Computed values

DFT-PBE gives monoclinic ordered Ga0.75Al0.25As (Pm) (+1.5% shear deformation between [001] and [100]) a mean nearest-neighbour distance of 2.487 angstrom, a shortest Ga–neighbor distance in the first coordination shell of 2.491 angstrom and a distance from gallium to the furthest atom in its first coordination sphere of 2.506 angstrom.

DFT-PBE predicts that TaNb3O8 (Pmmm) (+2% biaxial strain in the (010) plane, other dimensions held) has a mean nearest-neighbour distance of 2.060 angstrom, a shortest O–neighbor distance in the first coordination shell of 2.036 angstrom and a distance from oxygen to the furthest atom in its first coordination sphere of 2.134 angstrom.

DFT-PBE predicts that cubic Al4PN3 (P-43m) (lattice parameters set to Ga4PN3 values) has a mean nearest-neighbour distance of 2.055 angstrom and a mean Al-site bond distance (CN = 4) of 2.084 angstrom.

DFT-r2SCAN gives tetragonal La3Ta2N3O4 (I-4m2) (-2.25% strain along the [110] axis, no transverse cell relaxation) a mean nearest-neighbour distance of 2.159 angstrom, a shortest O–neighbor distance in the first coordination shell of 2.005 angstrom and a distance from oxygen to the furthest atom in its first coordination sphere of 2.320 angstrom.

DFT-PBEsol predicts that monoclinic ordered Hf0.5Ti0.5O2 (C2/m) (+1.6% equibiaxial strain in (001), other strain components zero) has a mean nearest-neighbour distance of 1.978 angstrom, a shortest Ti–neighbor distance in the first coordination shell of 1.939 angstrom and a distance from titanium to the furthest atom in its first coordination sphere of 2.011 angstrom.

DFT-PBEsol predicts that orthorhombic La2PtO4 (Fmmm) (lattice parameters set to La2NiO4 values) has a mean nearest-neighbour distance of 2.021 angstrom and a mean Pt-site bond distance (CN = 4) of 1.913 angstrom.

DFT-PBEsol gives rhombohedral ordered Ga0.5Al0.5Sb (R3m) (+2% equibiaxial strain in (0001), other strain components zero) a mean nearest-neighbour distance of 2.682 angstrom, a shortest Ga–neighbor distance in the first coordination shell of 2.673 angstrom and a distance from gallium to the furthest atom in its first coordination sphere of 2.698 angstrom.

DFT-PBEsol predicts that tetragonal FeCu3 (P4/mmm) (+2.4% equibiaxial strain in (001), other strain components zero) has a mean nearest-neighbour distance of 2.558 angstrom, a shortest Fe–neighbor distance in the first coordination shell of 2.558 angstrom and a distance from iron to the furthest atom in its first coordination sphere of 2.579 angstrom.